Computed values

Compound	Symmetry	Method	Result
pyrochlore Ca2Ir2O7	-	r2SCAN+rVV10	crystal density 7.30 g/cm3; signed distance to the hull of all other phases (positive above) -12 meV atom⁻¹; cohesive energy E_c 5.43 eV per atom; N(E_F) 0.45 per eV per atom
As2Co7O12	#74	r2SCAN+U	crystal density 5.57 g/cm3; signed distance to the hull of all other phases (positive above) -34 meV atom⁻¹